Task: estimate the r2SCAN+rVV10 result for KAgHfTe3 in P21/m, No. 11.
Answer: modulus of elasticity in shear 16 GPa and Young's modulus (Y) 41 GPa

Task: estimate the r2SCAN+rVV10 result for Ta2VSe2S4 in Cm.
Answer: maximum local magnetic moment 1.45 μ_B, magnetic polarization J 0.00 T and energy change from FM to the most stable non-FM ordering -33 meV per magnetic atom

Q: What does the study of doping limits (r2SCAN, against HSE06's band edges) give for CuZnGaSe3 in I-42d?
A: The p-type doping limit above the VBM is 0.17 eV, the n-type pinning energy below the CBM is 0.44 eV and the lower of the two doping limits, each measured into the gap from its band edge is 0.17 eV.

Q: What does HSE give for RbKSiS3 in C2/m, No. 12?
A: The mean atomic volume is 29.3 Å3/atom.

Q: What does r²SCAN give for CaAs2P (1 0 0) in P-1, No. 2?
A: The ionization potential (IP) is 3.44 eV.

Q: What does r²SCAN give for a N interstitial in Ni5Ge3 in C2/c, No. 15?
A: The E_bind (single N interstitial) is -1.90 eV, the ΔV_rel(N_i) is 10.5 Å3 and the Δμ_tot of the cell upon incorporation of a single N atom is 0.00 μ_B.

Task: estimate the r²SCAN result for LiCePd2As2 in P-3m1.
Answer: volumetric mass density 7.81 g/cc, energy relative to competing phases -7 meV/atom, cohesive energy E_c 4.23 eV per atom and density of states at the Fermi energy 0.71 per eV per atom

Task: estimate the r²SCAN result for Y6Bi17CrO36 in P1, No. 1.
Answer: enthalpy of formation -1.90 eV per atom